Computed values

compound & case & functional & remark & result \\
\hline
reaction AlH(N(CH3)3)* → Al(N(CH3)3)* + H* on Al-terminated Al3Ti(110) & - & harmonic transition-state theory on RPBE//rev-vdW-DF2 & the saddle has no imaginary mode on a rigid slab & log10 k$_{fwd}$ (s⁻¹) at 200 °C 7.5; log10 k$_{fwd}$ (s⁻¹) at 300 °C 8.4; log10 k$_{fwd}$ (s⁻¹) at 400 °C 9.1; log10 of the reverse rate constant in s⁻¹ at 300 °C, per site at unit coverages 9.2 \\
reaction NH3* + Cl* → NH2* + HCl* on Ni/Si-terminated NiSi(010) (axes b < a < c) & - & harmonic transition-state theory on RPBE//rev-vdW-DF2 & a lower minimum lies just before the saddle & log10 of the forward rate constant in s⁻¹ at 200 °C, per site at unit coverages 2.3; log10 of the forward rate constant in s⁻¹ at 300 °C, per site at unit coverages 4.4; log10 of the forward rate constant in s⁻¹ at 400 °C, per site at unit coverages 5.9 \\
the reaction CHCHCHCHCH* → CHCHCHCCH* + H* on Si-terminated hexagonal MoSi2(10-11) & - & harmonic transition-state theory on RPBE//rev-vdW-DF2 & - & log10 k$_{fwd}$ (s⁻¹) at 200 °C 3.6; log10 k$_{fwd}$ (s⁻¹) at 300 °C 5.3; log10 k$_{fwd}$ (s⁻¹) at 400 °C 6.4; log10 of the reverse rate constant in s⁻¹ at 300 °C, per site at unit coverages 5.4 \\
breakdown of Mo(PF$_{2}$)(PF$_{3}$)$_{3}$ already adsorbed on molybdenum (110) into Mo(PF$_{2}$)(PF$_{3}$)$_{2}$* and PF$_{3}$* & - & harmonic transition-state theory on RPBE//rev-vdW-DF2 & no saddle, as the path falls straight to the products & log10 k$_{fwd}$ (s⁻¹) at 200 °C 13.0; log10 k$_{fwd}$ (s⁻¹) at 300 °C 13.1; log10 k$_{fwd}$ (s⁻¹) at 400 °C 13.1; log10 of the reverse rate constant in s⁻¹ at 300 °C, per site at unit coverages 8.9 \\
CH$_{2}$CHCH dissociation into C$_{2}$H$_{2}$ and CH$_{2}$ on the Si-terminated (011) surface of IrSi (lattice axes b < a < c) & - & harmonic transition-state theory on optB88-vdW//rev-vdW-DF2 & the same calculation in rev-vdW-DF2 missed its lab check on barriers & log10 k$_{fwd}$ (s⁻¹) at 200 °C -3.1; log10 k$_{fwd}$ (s⁻¹) at 300 °C -0.3; log10 k$_{fwd}$ (s⁻¹) at 400 °C 1.7; log10 of the reverse rate constant in s⁻¹ at 300 °C, per site at unit coverages 5.8 \\
elementary step CHNH* + * → CH* + NH* on Al-terminated RuAl(100) & - & harmonic transition-state theory on optB88-vdW//rev-vdW-DF2 & the same calculation in rev-vdW-DF2 missed its lab check on barriers & log10 k$_{fwd}$ (s⁻¹) at 200 °C 0.6; log10 k$_{fwd}$ (s⁻¹) at 300 °C 2.8; log10 k$_{fwd}$ (s⁻¹) at 400 °C 4.4; log10 of the reverse rate constant in s⁻¹ at 300 °C, per site at unit coverages 5.6 \\
the reaction SiIN(C(CH3)(NCH3))(CH3)* → SiN(C(CH3)(NCH3))(CH3)* + I* on Sc/Si-terminated ScSi(010) (axes c < a < b) & - & harmonic transition-state theory on RPBE//rev-vdW-DF2 & the program warned about an electronic state; the barrier may be far too high, as the path may not begin at the reactant's lowest pose & log10 k$_{fwd}$ (s⁻¹) at 200 °C -2.0; log10 k$_{fwd}$ (s⁻¹) at 300 °C 0.5; log10 k$_{fwd}$ (s⁻¹) at 400 °C 2.2; log10 of the reverse rate constant in s⁻¹ at 300 °C, per site at unit coverages -14.1 \\
reaction WF$_{2}$* + H* → WF* + HF* on the W(110) surface & - & harmonic transition-state theory on r2SCAN+rVV10//rev-vdW-DF2 & the same calculation in rev-vdW-DF2 missed its lab check on barriers; only an estimate, as no saddle converged & log10 of the forward rate constant in s⁻¹ at 200 °C, per site at unit coverages -8.8; log10 of the forward rate constant in s⁻¹ at 300 °C, per site at unit coverages -4.8; log10 of the forward rate constant in s⁻¹ at 400 °C, per site at unit coverages -2.0; log10 of the reverse rate constant in s⁻¹ at 300 °C, per site at unit coverages 11.4 \\
the reaction NH3* + O* → NH2* + OH* on Ir(211) & - & harmonic transition-state theory on rev-vdW-DF2 & this method missed its lab check on barriers; the barrier may be too low, as DFT didn't follow the whole path & log10 of the forward rate constant in s⁻¹ at 200 °C, per site at unit coverages 5.0; log10 of the forward rate constant in s⁻¹ at 300 °C, per site at unit coverages 6.3; log10 of the forward rate constant in s⁻¹ at 400 °C, per site at unit coverages 7.2; log10 of the reverse rate constant in s⁻¹ at 300 °C, per site at unit coverages 4.0 \\
*HCOOH → *CHOH + *O on CO*-precovered Ru(0001), 9.8 CO* nm⁻² & 1.02 nm² cell & harmonic transition-state theory on optB88-vdW//rev-vdW-DF2 & the same calculation in rev-vdW-DF2 missed its lab check on clean surfaces' barriers & log10 k$_{fwd}$ (s⁻¹) at 200 °C -4.3; log10 k$_{fwd}$ (s⁻¹) at 300 °C -1.6; log10 k$_{fwd}$ (s⁻¹) at 400 °C 0.4; log10 of the reverse rate constant in s⁻¹ at 300 °C, per site at unit coverages -0.1 \\
F loss from Ta(NH$_{3}$)F* to give Ta(NH$_{3}$)* and F* on the N-terminated (10$\bar{1}$1) facet of epsilon-TaN & - & harmonic transition-state theory on optB88-vdW//rev-vdW-DF2 & the same calculation in rev-vdW-DF2 missed its lab check on barriers & log10 k$_{fwd}$ (s⁻¹) at 200 °C 1.8; log10 k$_{fwd}$ (s⁻¹) at 300 °C 3.7; log10 k$_{fwd}$ (s⁻¹) at 400 °C 5.0; log10 of the reverse rate constant in s⁻¹ at 300 °C, per site at unit coverages 5.4 \\
the reaction SiH2OCH(CH3)2* → SiHOCH(CH3)2* + H* on Si-terminated C54-TiSi2(111) & - & harmonic transition-state theory on optB88-vdW//rev-vdW-DF2 & the same calculation in rev-vdW-DF2 missed its lab check on barriers & log10 k$_{fwd}$ (s⁻¹) at 200 °C 8.3; log10 k$_{fwd}$ (s⁻¹) at 300 °C 9.1; log10 k$_{fwd}$ (s⁻¹) at 400 °C 9.7; log10 of the reverse rate constant in s⁻¹ at 300 °C, per site at unit coverages 8.5 \\
loss of one H from SiH$_{3}$OC(CH$_{3}$)(CHC(CH$_{3}$)(O))* to form SiH$_{2}$OC(CH$_{3}$)(CHC(CH$_{3}$)(O))* and H* on Si-terminated CoSi$_{2}$(111) & - & harmonic transition-state theory on r2SCAN+rVV10//rev-vdW-DF2 & the same calculation in rev-vdW-DF2 missed its lab check on barriers; a lower, chelated state may have been missed; the saddle is mainly another motion than the bond's breaking & log10 k$_{fwd}$ (s⁻¹) at 200 °C 10.2; log10 k$_{fwd}$ (s⁻¹) at 300 °C 10.5; log10 k$_{fwd}$ (s⁻¹) at 400 °C 10.7 \\
the reaction CH3C* → CH3* + C* on Co(0001) & - & harmonic transition-state theory on RPBE//rev-vdW-DF2 & - & log10 k$_{fwd}$ (s⁻¹) at 200 °C -7.2; log10 k$_{fwd}$ (s⁻¹) at 300 °C -3.7; log10 k$_{fwd}$ (s⁻¹) at 400 °C -1.2; log10 of the reverse rate constant in s⁻¹ at 300 °C, per site at unit coverages 5.7 \\
the reaction MoOCl2* → MoOCl* + Cl* on Mo/N-terminated β-Mo2N(001) & - & harmonic transition-state theory on rev-vdW-DF2 & this method missed its lab check on barriers & log10 k$_{fwd}$ (s⁻¹) at 200 °C 12.3; log10 k$_{fwd}$ (s⁻¹) at 300 °C 12.4; log10 k$_{fwd}$ (s⁻¹) at 400 °C 12.4; log10 of the reverse rate constant in s⁻¹ at 300 °C, per site at unit coverages 7.5 \\
reaction Ni(iPr-amd)2* → Ni(CH3CH(CH3)NC(CH3)NC(CH3)CH3)(iPr-amd)* + H* on Al/Ni-terminated NiAl(110) & iPr-amd: N,N'-diisopropylacetamidinate & harmonic transition-state theory on r2SCAN+rVV10//rev-vdW-DF2 & the same calculation in rev-vdW-DF2 missed its lab check on barriers & log10 k$_{fwd}$ (s⁻¹) at 200 °C 3.6; log10 k$_{fwd}$ (s⁻¹) at 300 °C 5.3; log10 k$_{fwd}$ (s⁻¹) at 400 °C 6.6; log10 of the reverse rate constant in s⁻¹ at 300 °C, per site at unit coverages -1.4; reactive sticking coefficient at 300 °C (log10) 0.0 \\
the reaction SiCl(CH3)2* → SiClCH3* + CH3* on Cu(111) & - & harmonic transition-state theory on optB88-vdW//rev-vdW-DF2 & the same calculation in rev-vdW-DF2 missed its lab check on barriers & log10 k$_{fwd}$ (s⁻¹) at 200 °C -0.3; log10 k$_{fwd}$ (s⁻¹) at 300 °C 1.9; log10 k$_{fwd}$ (s⁻¹) at 400 °C 3.5; log10 of the reverse rate constant in s⁻¹ at 300 °C, per site at unit coverages 9.5 \\
reaction Al(C2H5)2(MeCp)* → Al(C2H5)(MeCp)* + C2H5* on Al/Sc-terminated Al3Sc(111) & - & harmonic transition-state theory on r2SCAN+rVV10//rev-vdW-DF2 & the same calculation in rev-vdW-DF2 missed its lab check on barriers & log10 k$_{fwd}$ (s⁻¹) at 200 °C 7.2; log10 k$_{fwd}$ (s⁻¹) at 300 °C 8.1; log10 k$_{fwd}$ (s⁻¹) at 400 °C 8.7; log10 of the reverse rate constant in s⁻¹ at 300 °C, per site at unit coverages 6.6; reactive sticking coefficient at 300 °C (log10) 0.0 \\
Al(CH$_{3}$CH(CH$_{2}$)CH$_{3}$)2Cl* → Al(CH$_{3}$CH(CH$_{2}$)CH$_{3}$)Cl* + CH$_{3}$CH(CH$_{2}$)CH$_{3}$* on the Al/Ir-terminated IrAl(110) surface & - & harmonic transition-state theory on r2SCAN+rVV10//rev-vdW-DF2 & the same calculation in rev-vdW-DF2 missed its lab check on barriers; an adsorbate has partly split & log10 k$_{fwd}$ (s⁻¹) at 200 °C 6.2; log10 k$_{fwd}$ (s⁻¹) at 300 °C 7.3; log10 k$_{fwd}$ (s⁻¹) at 400 °C 8.2 \\
elementary step SiClOCH$_{3}$* + * → CH$_{3}$O* + SiCl* on Si-terminated TaSi$_{2}$(10$\bar{1}$2) & - & harmonic transition-state theory on r2SCAN+rVV10//rev-vdW-DF2 & the same calculation in rev-vdW-DF2 missed its lab check on barriers & log10 k$_{fwd}$ (s⁻¹) at 200 °C 12.2; log10 k$_{fwd}$ (s⁻¹) at 300 °C 12.3; log10 k$_{fwd}$ (s⁻¹) at 400 °C 12.4; log10 of the reverse rate constant in s⁻¹ at 300 °C, per site at unit coverages 7.2 \\
surface decomposition of SiBr$_{2}$Cl* to SiBrCl* + Br* on the Si termination of NbSi$_{2}$(10$\bar{1}$2) & - & harmonic transition-state theory on r2SCAN+rVV10//rev-vdW-DF2 & the same calculation in rev-vdW-DF2 missed its lab check on barriers & log10 k$_{fwd}$ (s⁻¹) at 200 °C 10.9; log10 k$_{fwd}$ (s⁻¹) at 300 °C 11.2; log10 k$_{fwd}$ (s⁻¹) at 400 °C 11.4; log10 of the reverse rate constant in s⁻¹ at 300 °C, per site at unit coverages 6.4 \\
the reaction TaBr5* + Al* → TaBr4* + AlBr* on Al-terminated Al3Ta(110) & - & harmonic transition-state theory on r2SCAN+rVV10//rev-vdW-DF2 & the same calculation in rev-vdW-DF2 missed its lab check on barriers; the saddle has no imaginary mode on a rigid slab; a lower path, on which other bonds change too, may exist; further bonds break past the saddle & log10 of the forward rate constant in s⁻¹ at 200 °C, per site at unit coverages 3.9; log10 of the forward rate constant in s⁻¹ at 300 °C, per site at unit coverages 5.3; log10 of the forward rate constant in s⁻¹ at 400 °C, per site at unit coverages 6.4 \\
H atom transfer from adsorbed CH$_{3}$CH(CH$_{2}$)CH$_{3}$ to the Al-terminated θ-CuAl$_{2}$(001) surface, leaving CH$_{3}$C(CH$_{2}$)CH$_{3}$* & - & harmonic transition-state theory on optB88-vdW//rev-vdW-DF2 & the same calculation in rev-vdW-DF2 missed its lab check on barriers & log10 k$_{fwd}$ (s⁻¹) at 200 °C 4.7; log10 k$_{fwd}$ (s⁻¹) at 300 °C 6.2; log10 k$_{fwd}$ (s⁻¹) at 400 °C 7.2; log10 of the reverse rate constant in s⁻¹ at 300 °C, per site at unit coverages 7.4 \\
the reaction SiCl2I2* → SiCl2I* + I* on Ni-terminated δ-Ni2Si(100) (axes b < a < c) & - & harmonic transition-state theory on optB88-vdW//rev-vdW-DF2 & the same calculation in rev-vdW-DF2 missed its lab check on barriers; the barrier may be too low, as DFT didn't follow the whole path & log10 k$_{fwd}$ (s⁻¹) at 200 °C 10.4; log10 k$_{fwd}$ (s⁻¹) at 300 °C 10.9; log10 k$_{fwd}$ (s⁻¹) at 400 °C 11.2; reactive sticking coefficient at 300 °C (log10) 0.0 \\
reaction MeCpH* → (MeCp)* + H* on Pt(111) & MeCpH: 1-methylcyclopentadiene & harmonic transition-state theory on rev-vdW-DF2 & this method missed its lab check on barriers & log10 k$_{fwd}$ (s⁻¹) at 200 °C 8.0; log10 k$_{fwd}$ (s⁻¹) at 300 °C 9.1; log10 k$_{fwd}$ (s⁻¹) at 400 °C 9.8; log10 of the reverse rate constant in s⁻¹ at 300 °C, per site at unit coverages 6.2; reactive sticking coefficient at 300 °C (log10) 0.0 \\
cyclo[CH(SiH$_{3}$)CHCHCHCH]* → cyclo[CH(SiH$_{2}$)CHCHCHCH]* + H* on Ru/Si-terminated CsCl-type RuSi(110) & - & harmonic transition-state theory on rev-vdW-DF2 & this method missed its lab check on barriers; it probably has a faster way to split & log10 k$_{fwd}$ (s⁻¹) at 200 °C 10.9; log10 k$_{fwd}$ (s⁻¹) at 300 °C 11.3; log10 k$_{fwd}$ (s⁻¹) at 400 °C 11.6; log10 of the reverse rate constant in s⁻¹ at 300 °C, per site at unit coverages 10.5; reactive sticking coefficient at 300 °C (log10) 0.0 \\
the reaction CNH* → CN* + H* on Al/Rh-terminated RhAl(110) & - & harmonic transition-state theory on r2SCAN+rVV10//rev-vdW-DF2 & the same calculation in rev-vdW-DF2 missed its lab check on barriers & log10 k$_{fwd}$ (s⁻¹) at 200 °C 3.7; log10 k$_{fwd}$ (s⁻¹) at 300 °C 5.3; log10 k$_{fwd}$ (s⁻¹) at 400 °C 6.3; log10 of the reverse rate constant in s⁻¹ at 300 °C, per site at unit coverages 3.3 \\
surface decomposition of MoO$_{2}$Cl* to MoO$_{2}$* + Cl* on the Si termination of Mo$_{3}$Si(110) & - & harmonic transition-state theory on optB88-vdW//rev-vdW-DF2 & the same calculation in rev-vdW-DF2 missed its lab check on barriers & log10 k$_{fwd}$ (s⁻¹) at 200 °C 9.2; log10 k$_{fwd}$ (s⁻¹) at 300 °C 9.8; log10 k$_{fwd}$ (s⁻¹) at 400 °C 10.3; log10 of the reverse rate constant in s⁻¹ at 300 °C, per site at unit coverages 9.1 \\
the reaction Al(CH3CH(CH2)CH3)2(Me-amd)* → Al(CH3CH(CH2)CH3)2* + Me-amd* on Al/Co-terminated CoAl(110) & Me-amd: N,N'-dimethylacetamidinate & harmonic transition-state theory on r2SCAN+rVV10//rev-vdW-DF2 & the same calculation in rev-vdW-DF2 missed its lab check on barriers; the program warned about an electronic state; the slab's lower magnetic state isn't used & log10 k$_{fwd}$ (s⁻¹) at 200 °C 11.5; log10 k$_{fwd}$ (s⁻¹) at 300 °C 11.7; log10 k$_{fwd}$ (s⁻¹) at 400 °C 11.9 \\
the reaction N2H4* → 2 NH2* on Rh(111) precovered with 2.0 CH2CHCH2 per nm² & 1.01 nm² cell & harmonic transition-state theory on RPBE//rev-vdW-DF2 & - & log10 k$_{fwd}$ (s⁻¹) at 200 °C 8.2; log10 k$_{fwd}$ (s⁻¹) at 300 °C 8.9; log10 k$_{fwd}$ (s⁻¹) at 400 °C 9.4; log10 of the reverse rate constant in s⁻¹ at 300 °C, per site at unit coverages -1.4 \\
the reaction W(CH2)(CH3)* → W(CH3)* + CH2* on Si-terminated tetragonal WSi2(112) & - & harmonic transition-state theory on optB88-vdW//rev-vdW-DF2 & the same calculation in rev-vdW-DF2 missed its lab check on barriers & log10 k$_{fwd}$ (s⁻¹) at 200 °C 1.3; log10 k$_{fwd}$ (s⁻¹) at 300 °C 3.5; log10 k$_{fwd}$ (s⁻¹) at 400 °C 5.1 \\